DFT results

According to r²SCAN, LiTbMo$_2$O$_8$ (C2) has a high-frequency relative permittivity of 4.05, a lowest Γ-point optical vibrational wavenumber of 58 1/cm, a frequency of the highest optical mode at the Γ point (LO–TO splitting included) of 928 1/cm and an average frequency of the IR-active modes of 82 1/cm.
At the r2SCAN+rVV10 level, Li$_2$ZnAl (F$\bar{4}$3m) shows an average volume per atom of 14.6 A^3/atom.
According to r²SCAN, scandium sesquiselenide (Fddd) has a ρ$_{calc}$ of 4.48 g/cm3, an energy above the lowest-energy combination of other phases of -100 meV atom⁻¹ and a cohesive energy of 5.10 eV atom⁻¹. In experiments on it, the density is 4.55 g/cm³ (Sc2S3 type, orthorhombic, 298 K) and the cohesive energy is 4.91 eV per atom (heats of formation).
According to r2SCAN+rVV10, HOF (P2$_1$2$_1$2$_1$) has a ΔH$_f$ of -0.48 eV atom⁻¹.
According to GGA-PBEsol, D024 TiPt3 (P63/mmc) has a direction-averaged CLTE (PBEsol, full QHA, T = 300 K) of 9.1 10⁻⁶/K, a fraction of the positive thermal expansion canceled by negative-Grüneisen modes at 300 K (PBEsol) of 0.0 % and a mean linear CTE mismatch vs 8 × 10⁻⁶/K (300–1000 K, PBEsol) of 0.8 10⁻⁶/K.
At the BSE on r2SCAN level, Rb2LiAlF6 (Fm-3m) shows a linear dichroism at the Li 1s absorption edge of 0.000 Mb and an energy of the first Li K-edge peak below the conduction band minimum (BSE) of 1.9 eV.
At the HSE06 level, ordered Sc$_{0.5}$Al$_{0.5}$N (P3m1) shows a calculated smallest direct gap of 4.58 eV.
At the HSE06 level, Cu2Ga2Se3S (Pm) shows an average volume per atom of 21.3 A^3/atom.